Task: estimate the HSE result for V_O near the interface of m-HfO2 (001) over amorphous SiO2 (3.5 Å into the monoclinic HfO2 from interface 2, at a site bonded to 3 Hf, Fermi level at the VBM of monoclinic HfO2, against O2 molecules) (remark: one site in one model; a nearby site is lower; a lower state of another sort isn't counted; not checked against measurements).
Answer: E_f (q = +1) 2.41 eV

Task: estimate the one-shot HSE06 on r2SCAN+rVV10 orbitals and geometries result for a free-standing (111) film of 5 cation layers cut from polar orthorhombic (Pca21) ZrO2 (polar axis c, in-plane lattice relaxed, with areas as cut, with 1 × (OH⁻ added on the positive face and H⁺ added on the negative face) per 46 Å² cell) (remark: this method missed its lab check; sensitive to the arrangement of H; the k-mesh can miss a band edge).
Answer: ionisation energy from the bulk band edge (polarisation's positive face) 7.24 eV and bulk-based ionization potential (IP) of the negative polar face 7.27 eV

Task: estimate the rev-vdW-DF2 result for an ordered monolayer of the phosphonic acid C2H7O3P (R-PO(OH)2 → RPO3H* + H*, R = ethyl, H* on a surface anion) on bare α-Al2O3(0001) (3.41 molecules per nm², 2 per cell) (remark: this kind of calculation missed its lab check; protons moved, so the layer isn't quite the equation's product; includes a rearrangement of the surface).
Answer: monolayer thickness (top atom of the uncoated surface to top atom of the molecules, excluding H) 5.3 angstrom

Task: estimate the HSE result for a cobalt-on-lanthanum substitution in hexagonal La2O3 (lowest-energy configuration for each charge state) (remark: the supercell may bias an open shell's anisotropy; not checked against measurements).
Answer: Fermi level above EV at which the stable charge state changes between 0 and -1, for a hydrostatic volume change of -1.5% 2.133 eV, Fermi level above EV at which the stable charge state changes between 0 and -1, for a hydrostatic volume change of +1.5% 2.110 eV, thermodynamic transition level ε(0/-1) relative to the valence band maximum under -2% biaxial strain in the (001) plane 2.211 eV, thermodynamic transition level ε(0/-1) relative to the valence band maximum under +2% biaxial strain in the (001) plane 1.945 eV, ε(0/-1) − E_VBM for the lowest-energy orientation under [100] uniaxial stress at -1% strain 2.103 eV and ε(0/-1) − E_VBM for the lowest-energy orientation under [100] uniaxial stress at +1% strain 2.103 eV

Q: What does rev-vdW-DF2 give for the band of the symmetric B-H stretch of BH2 bonded to Ge and Si (one mode per cell) at the reacting site after the step BH3(g) + H* → BH2* + H2(g) (at a surface Ge atom next to Si) on Si(001)-2x1 with a chemisorbed H layer (2.4 nm² supercell) (remark: the product may have lower forms)?
A: The bond length averaged over the stretching bonds is 1.203 angstrom.

Task: estimate the r2SCAN+rVV10 result for the reaction SiH3* + H* → SiH2* + H2(g) (elimination from an adsorbed fragment; the group's H leaves with the other site's H, and its Si atom bonds to that site) at an atom of a step's edge and a top atom bonded to it (Si-SiH3 and C-H) on H-precovered 4H-SiC(000-1) surface with bilayer steps, bare only where the reaction needs open sites (surface cell area 2.62 nm²).
Answer: Bader charge of the reacting C atom at the transition state -2.64 e and Bader charge of the reacting Si atom at the transition state 2.49 e

Task: estimate the rev-vdW-DF2 result for the reaction W((CH3)3CN)2(N(CH3)2)2* + O* → W((CH3)3CN)2(CH3NCH2)(N(CH3)2)* + OH* on W(110) (remark: this method missed its lab check).
Answer: ETS − EIS, with the reactants adsorbed separately as the initial state 1.63 eV

Task: estimate the rev-vdW-DF2 result for the N in-diffusion saddle point for the mixed Al–Sc termination of Al3Sc(111) (the most weakly bound atom of an adsorbed layer of 4.6 N atoms/nm² (4 per cell), with the others left on the surface, between its most stable site up to 2.15 Å deep and that 2.15 to 4.3 Å deep).
Answer: lower transverse-mode frequency of nitrogen in the rigid-lattice approximation 321 cm⁻¹ and N vib. freq. (fixed host, higher of 2 modes ⊥ to path) 727 cm⁻¹

Task: estimate the LAK on r2SCAN geometries result for an O atom (bonded to 2 In and 2 Zn; 3.16 Å from the defect) at interstitial H (charge -1; as a hydroxyl; nearest metals In at 2.5 Å, Zn at 2.6 Å, In at 2.8 Å, Zn at 2.8 Å and Zn at 2.8 Å) in InGaZnO4 (amorphous, low density, 4.75 g/cm³) (remark: such values missed their lab check; a learned potential made the glass; metals trap two of the electrons, and in HSE06 such forms are almost never as stable as charge +1; includes a lasting rearrangement of the glass; the sign means little, as η is near 1).
Answer: ¹⁷O quadrupolar coupling constant C_Q -1.52 MHz

Q: What does PBE0-D3(BJ)//ωB97X-D3(BJ) give for the dissociative (e,2e) reaction of gas-phase NH3 leading to neutral NH2 and the H⁺ ion?
A: The 0 K thermochemical threshold energy is 18.05 eV.

Task: estimate the transition-state theory on ωB97M-V//r2SCAN+rVV10 result for the reaction [C11H19O2]* + HfCp(NMe2)3 → NMe2* + [C11H19O2]Hf(C5H5)(NMe2)2 (HfCp(NMe2)3 = (cyclopentadienyl)tris(dimethylamido)hafnium) at a full inhibitor layer of 2,2,6,6-tetramethyl-3,5-heptanedione (enol) (bound by Hthd + OH* → C11H19O2* + H2O; 1.4 per nm²) on OH-terminated amorphous SiO2 (4.1 OH nm⁻²) (1.45 nm² supercell, gas pressure 10 Pa) (remark: not checked against measurements; from a constrained structure, not a true saddle; one patch of a glass that a learned potential made; the reference layer relaxed to a lower form; the slab has a lower form; with estimated vibrations).
Answer: log k (base 10, k in s⁻¹) for the surface reaction from the adsorbed state at 250 °C -31.0

Task: estimate the PBE0-D3(BJ)//ωB97X-D3(BJ) result for the gas-phase electron-impact dissociative ionization e + FeOCl → FeCl⁺ + O + 2e (remark: not checked against measurements; a ground state's spin is unsure).
Answer: 0 K thermochemical threshold energy 12.41 eV

Task: estimate the RPBE result for Ni3Sn-type MoRh3 (remark: not checked against measurements).
Answer: total Fermi surface area, summed over both spins 33.1 Å⁻², mean Fermi velocity vF 4.05 ×10⁵ m/s and g(EF), electronic density of states per atom at the Fermi level 0.915 states/(eV atom)

Q: What does r2SCAN ΔSCF give for an O atom (neighbours Ga at 1.78 Å (which has 4 O), Ga at 1.82 Å (3 O); 3.84 Å from the defect) at an O vacancy holding one H (charge -1; as H on metal; the missing O was bonded to 2 Ga and 2 Zn; nearest metals Zn at 1.9 Å, Ga at 2.1 Å, Ga at 2.1 Å, Zn at 2.2 Å and Zn at 3.2 Å) in a-GaZnO (Ga:Zn = 1:1) (remark: not checked against measurements; a learned potential made the glass; metals trap two of the electrons, and in HSE06 such forms are almost never as stable as charge +1; without the cell's charged background, about 0.2 eV higher per unit of positive charge)?
A: The O 1s core-level binding energy shift relative to the O average in the defect-free film is -1.22 eV.

Q: What does a collision-limit estimate on ωB97M(2)//PBE0-D3(BJ) give for the gas-phase reaction Si(SiH3)(OMe)3 → Si(SiH3)(OMe)2 + OMe (remark: not checked against measurements)?
A: The upper limit of log10 k∞ (k∞ in s⁻¹) at 200 °C is -35.1, the upper limit of log10 k∞ (k∞ in s⁻¹) at 300 °C is -25.6 and the upper limit of log10 k∞ (k∞ in s⁻¹) at 400 °C is -18.8.

Task: estimate the RPBE//rev-vdW-DF2 result for the surface reaction CH2C(C)O_ads → CHC(C)O_ads + H_ads on single-crystal Mo(321).
Answer: activation energy from the adsorbed reactant 0.69 eV